At the PET-OMat-S (machine-learned potential) level, MnFeTa2O8 (manganese iron tantalum oxide) [#8] shows a bulk modulus of 159 GPa. According to DFT (LDA), S on the As site in chalcopyrite zinc tin diarsenide (25% S) has a theoretical HOMO-LUMO gap of 0.000 eV. According to PBE0@PBE, a sheet of HfSSe [#10] (1 layer) has a theoretical E_g of 2.06 eV. At the DFT-PBE level, the (001) surface plane of intermetallic FeNi2 [#139] (5.3 Å film) shows a DOS within ~0.2 eV of E_F of 0.938 states/eV per atom, a spin polarization near the Fermi level of -60.19 % and a max. atomic spin moment m_s of 2.676 Bohr magnetons. According to DFT-PBE, a neutral Ni vacancy (site 2 of 2) in Ni3Fe [I4/mmm] (32-atom cell, Ni-rich) (remark: doubtful) has a defect formation enthalpy ΔH_f of 1.74 eV. At the DFT-PBE level, a (110) film of common salt (about 8 Å thick, with Li for the outermost Na) shows a mean NN distance of 2.529 angstrom, a thickness between the outermost atoms of 5.783 angstrom and a shortest interatomic distance between a substituted site and the remainder of the film of 2.421 angstrom. According to DFT-PBE, the (110) surface of NaBi [P4/mmm] (9.7 Å film) has a vacuum work function of 3.10 eV. At the PET-OMat-S (machine-learned potential) level, a neutral Sb-on-Al antisite in InAlPSb [#156] (36-atom cell, from the pure elements) shows a defect formation enthalpy ΔH_f of 1.75 eV. According to PET-OMat-S (machine-learned potential), Ge on the Al site in In2GaAlO6 (indium gallium aluminum oxide) [#187] (1 in 4) has a substitution energy E_sub of 4.19 eV. According to DFT-PBE, the (010) surface plane of MoPt2-type VNi2 (8.8 Å film) has a DOS within ~0.2 eV of E_F of 1.265 states/eV per atom. At the DFT-PBE level, Cd substituting for Pd in C15 CaPd2 [Fd-3m] (1 in 16) shows a substitution energy E_sub of 0.28 eV. At the PBEsol+D3(BJ) level, a neutral Sb vacancy defect (next to 1 Al and 3 Ga) in GaAl2Sb3 (gallium aluminum antimonide) [#156] (24-atom cell) shows a theoretical HOMO-LUMO gap of 0.000 eV. At the DFT-PBEsol level, the (10-10) surface plane of Mn3FeTe4 (manganese iron telluride) [#164] (10.6 Å film) shows a DOS within ~0.2 eV of E_F of 0.792 states/eV per atom, a spin polarization near the Fermi level of -8.85 % and a max. atomic spin moment m_s of 3.696 Bohr magnetons. According to RPBE, the (10-10) surface plane of intermetallic AuCuSn2 [#164] (11.0 Å film) has an E_surf of 0.63 J m-2. At the hybrid DFT (HSE06) level, ordered Sn0.1875Si0.125Ge0.6875 [#6] (remark: doubtful: it includes the strain energy of another functional's geometry) shows a Sn5Ge11–Si5Ge11 mixing energy (Pm endmembers as reference) of 26.77 meV atom⁻¹. According to DFT-PBEsol, the (100) surface plane of TiNiGeSi [#31] (3.8 Å film) has a mean NN distance of 2.382 angstrom, a z_max − z_min of the slab's atomic positions of 2.655 angstrom and a closest atom–atom distance of 2.287 angstrom. At the DFT-PBE level, the (010) surface plane of MgHf2O5 (magnesium hafnium oxide) [#63] (10.3 Å film) shows a conduction band minimum below the vacuum level of 3.55 eV. According to DFT (r2SCAN), CrGe2Se2S [#71] (remark: doubtful: the cell and its end members may not have kept one structure) has a CrGe2Se3–CrGe2S3 mixing energy (Immm endmembers as reference) of 12.25 meV atom⁻¹. At the vdW-DF2 level, the (110) surface of L10 NiFe [P4/mmm] (3.6 Å film) shows a vacuum work function of 4.37 eV. At the r²SCAN+rVV10 level, a sheet of ordered GaSe0.25S0.75 [#8] (1 layer) shows a hole effective mass (harmonic mean over directions) of 3.949 mₑ. At the DFT-PBE level, Hf on the Zr site in Zr2CrB2 (zirconium chromium boride) [#127] (1 in 12) (remark: not the ground state) shows a DOS within ~0.4 eV of E_F of 0.691 states/eV per atom, a spin polarization near the Fermi level of -35.47 %, a total spin magnetic moment of the cell of 5.251 Bohr magnetons and a max. atomic spin moment m_s of 1.026 Bohr magnetons. Measurements on Pd (fcc, Fm-3m) find a mean surface energy of 2.1 J/m². According to DFT (LDA), the (110) surface of Pd [Fm-3m] (6.8 Å film) (remark: doubtful: it includes the strain energy of another functional's geometry) has an E_surf of 2.18 J m-2. At the DFT-PBE level, intermetallic MoFe3 [#194] shows a DOS within ~0.4 eV of E_F of 1.184 states/eV per atom, a spin polarization near the Fermi level of -24.17 % and a max. atomic spin moment m_s of 0.501 Bohr magnetons. At the PBE+D3(BJ) level, S on the Br site in aurous bromide [#70] (under +2% of biaxial strain in the (110) plane, 25% S) shows a total spin magnetic moment of the cell of 0.994 Bohr magnetons and a max. atomic spin moment m_s of 0.388 Bohr magnetons.